crystal; space group; theory; average electron effective mass [m_e]; observed
La2OsO5; I4/m; DFT (r2SCAN); 1.00; -
Ba2YNpO6; C2/m; DFT (r2SCAN); 16.00; -
Rb2UI4Cl2; C2/m; r2SCAN+U; 18.00; -
C6H8N6; C2/c; r2SCAN+rVV10; 4.30; -
C12H12FN5O3; P-1; r2SCAN+rVV10; 11.00; -
Li4IrO5; P-1; DFT (r2SCAN); 14.00; -
RbBa2OsO5; Immm; DFT (r2SCAN); 2.50; -
NaPb2BiCl8; P2/m; r2SCAN+rVV10; 1.40; -
Nb8O3(PO4)(P2O7)7; P1; DFT (r2SCAN); 6.30; -
K3Tb2TmSe6; C2/m; r2SCAN+rVV10; 0.52; -
CsK3Cu2P2; Pm; r2SCAN+rVV10; 0.42; -
Ba2ScTaSe6; Fm-3m; r2SCAN+rVV10; 0.24; -
CsAgUSe3; Cmcm; r2SCAN+rVV10; 5.30; -
BaLaAuSe2S; Cmcm; r2SCAN+rVV10; 0.85; -
C16H13NO5; P-1; r2SCAN+rVV10; 4.80; -
NaAu3HfTe4; P-43m; r2SCAN+rVV10; 0.16; -
Tl2MnCrF6; I4/mmm; r2SCAN+U; 0.48; -
CsKNi(CN)4; C2/c; DFT (r2SCAN); 7.40; -
NbO2; P2_1/c; DFT (r2SCAN); 0.63; NbO2 (I41/a): electron mass = 13 m_e
K5Mo4O14F; C2/c; DFT (r2SCAN); 12.00; -
C7H14N4OS; P-1; r2SCAN+rVV10; 6.30; -
HfGe2O6; C2/c; DFT (r2SCAN); 0.56; -
Cu2FeGeSe4; I-42m; DFT (r2SCAN); 1.40; -
CsPb(BF4)Cl2; P-4m2; DFT (r2SCAN); 1.10; -